DFT results

| Formula | Symmetry | Functional | Calculated monolayer bandgap E$_{g}$ [eV] |
|---|---|---|---|
| PtPdSe$_{4}$ | P2/m | HSE | 1.17 |
| MoNa$_{2}$Cl$_{6}$ | R$\bar{3}$ | HSE | 1.55 |